| compound | system | method | remark | E_b = [n E_adatom/slab − E_cluster/slab − (n − 1) E_slab]/n [eV] | detachment energy of one atom to an isolated adatom [eV] | E_form per atom (vs. bulk metal) [eV] | E_b/n relative to isolated gas-phase atoms (positive = bound) [eV] |
|---|---|---|---|---|---|---|---|
| Au_3 on TiN(111):NH, with NH in all sites of the next N layer | best structure from the search, no reaction with the substrate | RPBE | the same calculation in r2SCAN+rVV10 missed its lab check; an idealized termination | 0.49 | 1.08 | 0.83 | 1.62 |